| compound | symmetry | case | theory | remark | defect formation energy [eV] |
|---|---|---|---|---|---|
| Ga5LaPd | P4/mmm, tetragonal | neutral gallium vacancy (3-fold site), 28-atom supercell, elemental reference states | r²SCAN | - | 0.78 |
| RhNiAl2 | P4/mmm | neutral Rh-on-Al antisite (site 1 of 2), 24-atom cell, from the pure elements | HSE | doubtful: it includes the strain energy of another functional's geometry | 1.87 |
| MoPtRh | I4mm, tetragonal | neutral rhodium antisite on the platinum site, 27-atom supercell, elemental reference states | r²SCAN | - | 0.23 |
| HfN4TaZr2 | P3m1, trigonal | neutral tantalum vacancy, 32-atom supercell, elemental reference states | HSE | doubtful: it includes the strain energy of another functional's geometry | 2.87 |
| Al2NP | Pmn21, orthorhombic | neutral oxygen at an interstitial site, 32-atom supercell, elemental reference states | DFT-LDA | doubtful: it includes the strain energy of another functional's geometry | -3.25 |
| barium bismuth oxyborate | P-1, triclinic | neutral boron vacancy, 28-atom supercell, elemental reference states | GGA-PBEsol | - | 9.13 |
| ordered Cs0.5Na0.5PbBr3 | R3, rhombohedral | neutral sodium vacancy, 40-atom supercell, elemental reference states | DFT-LDA | doubtful: it includes the strain energy of another functional's geometry | 3.50 |
| Ti3SiO8 | Cm | neutral Ti vacancy (4-fold site), 36-atom cell, from the pure elements | r²SCAN | - | 15.54 |
| Cd4SnGeO8 | C2/m | neutral H interstitial, 28-atom cell, from the pure elements | GGA-PBEsol | - | -0.04 |
| HgSeTe2Zn2 | P3m1, trigonal | neutral copper at an interstitial site, 36-atom supercell, elemental reference states | PET-OMat-S (machine-learned potential) | - | 0.98 |
| F3SeSr3 | R-3, rhombohedral | neutral selenium self-interstitial, 28-atom supercell, elemental reference states | r²SCAN | - | -5.07 |
| ordered In0.8Al0.2P0.4As0.6 | Imm2, orthorhombic | neutral indium antisite on the arsenic site (site 3 of 3), 30-atom supercell, elemental reference states | GGA-PBEsol | - | 2.78 |
| Al5Rh | I4/mcm, tetragonal | neutral aluminum vacancy (9-fold site), 48-atom cell, Al-rich growth conditions | HSE | doubtful: it includes the strain energy of another functional's geometry | 1.54 |
| CuMnZn6 | P4/mmm, tetragonal | neutral manganese antisite on the copper site, 32-atom supercell, elemental reference states | r²SCAN | - | 0.00 |
| Fe3Co4Pt | I4/mmm | neutral Co-on-Pt antisite, 32-atom cell, from the pure elements | DFT-LDA | doubtful: it includes the strain energy of another functional's geometry | 0.84 |
| Al3Cu4Zn | Pmma, orthorhombic | neutral zinc antisite on the copper site (site 2 of 2), 32-atom supercell, elemental reference states | HSE | doubtful: it includes the strain energy of another functional's geometry | 0.89 |
| GeSi3C | R-3m | neutral Ge-on-Si antisite (site 1 of 3), 40-atom cell, from the pure elements | HSE | doubtful: it includes the strain energy of another functional's geometry | 0.18 |
| LiLuNiGe | F-43m | neutral Lu vacancy, 32-atom cell, from the pure elements | r²SCAN | doubtful | 0.44 |
| ordered Cd0.8Hg0.2Se0.2Te0.8 | Cm, monoclinic | neutral cadmium vacancy (next to 1 Se and 3 Te), 30-atom supercell, elemental reference states | HSE | doubtful: it includes the strain energy of another functional's geometry | 3.50 |
| RhSn4 | C2/m | neutral Sn vacancy, 30-atom cell, Rh-rich | PET-OMat-S (machine-learned potential) | doubtful: the cell, or its vacuum, may be too small for this result | 0.59 |
| Ag2Cl5Mn | P1, triclinic | neutral manganese antisite on the silver site (4-fold site), 32-atom supercell, elemental reference states | HSE | doubtful: it includes the strain energy of another functional's geometry | -3.32 |
| LaPd3S4 | Pm-3n, cubic | neutral palladium vacancy, 32-atom supercell, elemental reference states | r²SCAN | - | 0.81 |
| MgScZr2 | Pmm2, orthorhombic | neutral zirconium vacancy (next to 2 Mg, 4 Sc and 6 Zr), 32-atom supercell, elemental reference states | GGA-PBEsol | - | 2.31 |
| CGe2Si7 | R3m, rhombohedral | neutral silicon vacancy (site 5 of 7), 30-atom supercell, elemental reference states | GGA-PBEsol | - | 1.26 |